{"formula": "bixbyite In2O3", "sg": "Ia-3", "case": "C on O's site next to interstitial H, net spin 1 μB at charge 0 and 0 μB at charge -1", "xc": "HISS", "remark": "one charge is never the lowest (negative U); the carrier changes its orbital on the way; the host also self-traps holes; such barriers missed their lab check, and real ones can be far lower", "Marcus-theory energy barrier to hole capture, initial charge -1 [eV]": 0.68}